formula & space group & system & method & remark & result \\
\hline
NbLaSr2O6 & R-3 & - & WC & - & ΔH_f -3.2 eV atom⁻¹ \\
phosphorus & R-3m & 6 GPa & HSE06+D3 & - & lowest zone-centre optic mode frequency (negative when imaginary) 65.16 cm-1 \\
Ir2SeSF2 & Pm & - & r²SCAN+D3(BJ) & - & mean atomic volume 17 A^3/atom \\
K2TeBr4I2 & I4/mmm & - & PET-OMAD-S+D3(BJ) (machine-learned potential) & - & highest Γ-point phonon frequency of the simulation cell 204.3 cm-1 \\
CaKI2Br & P1 & +2% equibiaxial strain in (001) & GW (G₀W₀@r²SCAN) & - & calculated electronic band gap 6.3 eV \\
Ru5W & P-62m & - & PBEsol & - & bulk elastic modulus 343 GPa \\
Nb2HfCN2 & Immm & - & r²SCAN+SOC & - & ΔH_f -1.2 eV atom⁻¹ \\
CoNiGeSi3 & R3m & +0.8% uniaxial strain along [0001] & HSE06 & - & density of states within about 0.2 eV of the Fermi energy 0.156 states/eV per atom; E_strained − E_unstrained 0.442 meV/atom; longitudinal stress in uniaxial tension (+) or compression (−) 1.513 GPa \\
Cd5OSe4 & I-4m2 & on the lattice of Cd5OS4 & r²SCAN+D3(BJ) & - & calculated minimum vertical band gap 1.015 eV \\
Cs2MgCdAsP & I212121 & - & WC & doubtful: it includes the strain energy of another functional's geometry & mixing enthalpy with respect to P-4m2 Cs2MgCdP2 and P-4m2 Cs2MgCdAs2 2.050 meV/atom \\
K3ClI2 & P-3m1 & - & PBEsol & - & second-order elastic constant C13 10.90 GPa; second-order elastic constant C33 19.67 GPa; second-order elastic constant C44 11.08 GPa; Poisson's ratio (Voigt–Reuss–Hill average) 0.280; polycrystalline longitudinal elastic wave velocity v_l 2.825 km s⁻¹; speed of sound (shear waves, polycrystal) 1.561 km s⁻¹ \\
AlInPAs & Pmm2 & +1% equibiaxial strain in (001) & PBEsol & - & lowest zone-centre optic mode frequency (negative when imaginary) 78.12 cm-1; average κ_L at 300 K 24.68 W m⁻¹ K⁻¹; average lattice thermal conductivity of the isotopically pure crystal at 300 K 24.74 W m⁻¹ K⁻¹ \\